DFT results

HSE06 run on regular Si-Si bond site near the interface in model 2 of the SiO2/Si(001) stack, 1.9 Å into the Si from interface 1, at a site bonded to 2 O + 2 Si (remark: one site in one model) finished: shortest distance across the site, Si-Si (charge state +2) = 2.68 Å